Calculated properties

4H-SiC, -2.4% (0001) biaxial strain; Tersoff (force field); total energy per atom referenced to zero strain: 23.26 meV/atom; mean in-plane stress (negative in compression): -15.60 GPa
K2NiF4-type Ca2SiO4, +1% (110) biaxial strain; rigid-ion Morse (force field); total energy per atom referenced to zero strain: 2.700 meV/atom; mean in-plane stress (negative in compression): 3.853 GPa
ZrTi4N5 (I4/m), +2.4% uniaxial deformation along [100], cell otherwise fixed; GFN1-xTB (tight binding); total energy per atom referenced to zero strain: 6.744 meV/atom; uniaxial stress σ (positive in tension): 8.386 GPa
rosiaite-type SrSb2O6, ε_biax = -3.6% in the (0001) plane, all other strains zero; DFT (PBE); total energy per atom referenced to zero strain: 41.89 meV/atom; mean in-plane stress (negative in compression): -12.98 GPa
cubic SrF2 (Fm-3m), -1% biaxial strain in the (110) plane; DFT (PBEsol); total energy per atom referenced to zero strain: 1.590 meV/atom; mean in-plane stress (negative in compression): -1.310 GPa
Y2Zr2O7 pyrochlore, -1.6% (001) biaxial strain; PET-OMat-S+D3(BJ) (machine-learned potential); total energy per atom referenced to zero strain: 7.188 meV/atom; mean in-plane stress (negative in compression): -5.647 GPa
Na3Bi2 (C2/c), under uniaxial strain of +2.4% in the [100] direction; DFT (PBEsol); total energy per atom referenced to zero strain: 1.224 meV/atom; uniaxial stress σ (positive in tension): 0.584 GPa
CsRbSnF6 (P3m1), -1% (10-10) biaxial strain; PET-MAD-S 1.6 (machine-learned potential); total energy per atom referenced to zero strain: 0.620 meV/atom; mean in-plane stress (negative in compression): -0.523 GPa
MgZn2O3 (Cmc21), ε_biax = +3% in the (001) plane, all other strains zero; rigid-ion Morse (force field); total energy per atom referenced to zero strain: 19.96 meV/atom; mean in-plane stress (negative in compression): 8.412 GPa
Ga8P7Sb (Cm), under uniaxial strain of +1.5% in the [010] direction; GFN1-xTB (tight binding); total energy per atom referenced to zero strain: 1.503 meV/atom; uniaxial stress σ (positive in tension): 1.393 GPa
B2 FeAl, under uniaxial strain of -2% in the [001] direction; MACE-MPA-0 (machine-learned potential); total energy per atom referenced to zero strain: 2.120 meV/atom; uniaxial stress σ (positive in tension): -3.120 GPa
Ba2TiSnO6 (P4/mmm), -1% (100) biaxial strain; PET-OMat-S+D3(BJ) (machine-learned potential); total energy per atom referenced to zero strain: 2.778 meV/atom; mean in-plane stress (negative in compression): -3.339 GPa